Calculated properties

Q: What does hybrid DFT (HSE06) give for monoclinic Fe2O5P [C2/c, no. 15]?
A: The E_f is -2.05 eV per atom.

Q: What does DFT (PBE) give for monoclinic Rh2CrTe4 [C2/m, no. 12]?
A: The E_f is -0.30 eV per atom.

Task: estimate the DFT (r2SCAN) result for trigonal IrLi2 [P-3m1, no. 164].
Answer: E_f -0.15 eV per atom

Task: estimate the r²SCAN+U result for monoclinic CoBeTe2O6 [P2_1, no. 4].
Answer: E_f -1.52 eV per atom

Q: What does DFT (PBE) give for monoclinic MgV2O6 (magnesium metavanadate) [C2/m, no. 12]?
A: The E_f is -2.47 eV per atom.

Task: estimate the DFT (r2SCAN) result for rhombohedral Al3ZrC3 [R3m, no. 160].
Answer: E_f -0.40 eV per atom

Q: What does DFT (r2SCAN) give for hexagonal GaNaGeAs2 [P6_3mc, no. 186]?
A: The E_f is -0.41 eV per atom.

Q: What does r²SCAN+rVV10 give for tetragonal Gd2Ba3O5Br2 [I4/mmm, no. 139]?
A: The E_f is -3.19 eV per atom.